{"formula": "hexagonal gallium(III) nitride", "case": "B–F complex (B(Ga)–Fᵢ), charge 0, spin 1/2, about Cs symmetry, nucleus: Ga with 4 N at 1.90 to 1.94 Å, 1.9 Å from the atom with the most spin, mean of 2 alike", "xc": "PBEsol on HSE06 geometries", "e²qQ/h for ⁶⁹Ga [MHz]": -20.6, "local spin population from Voronoi analysis [electrons]": -0.002}